DFT results

| Compound | Space group | Functional | Result |
|---|---|---|---|
| PdNi2Al3 | P4/mmm | rev-vdW-DF2 | density of states within about 0.2 eV of the Fermi level 0.389 states/eV per atom |
| Cu1 P2 Sc6 | #189 | LDA | density of states within about 0.2 eV of the Fermi level 1.394 states/eV per atom; largest spin moment on one atom 0.000 μB |
| AgCu2Sn2 | P-6m2 | MS0 | density of states within about 0.2 eV of the Fermi level 0.357 states/eV per atom |
| Al2 As3 In2 N1 | #38 | r2SCAN+D3(BJ) | density of states within about 0.2 eV of the Fermi level 0.094 states/eV per atom |